Computed values

* tetragonal AlRe (#123), keeping the MnAl lattice: r2SCAN+rVV10 density of states within about 0.2 eV of the Fermi energy 0.978 states/eV per atom, average vF 5.964 10⁵ m/s, C11 245.8 GPa, C12 381.8 GPa, C13 370.5 GPa, C33 116.0 GPa
* tetragonal tungstic oxide (#129), uniaxially strained by +2.25% along [001]: PBEsol mean transverse normal strain -0.378 %
* Ca2TiSiO6 (P4/mmm), P4/mmm order with 33% unlike pairs: PET-OMAD-S (machine-learned potential) total energy with respect to the Fm-3m-ordered phase 56.41 meV/atom
* Na4CaCS (P-6m2), +1.5% shear strain between [11-20] and [0001]: PBEsol average nearest-neighbor distance 2.681 Å, shortest bond length from C to its first coordination sphere 2.594 Å, longest C–X distance (X = first-shell neighbor) 2.594 Å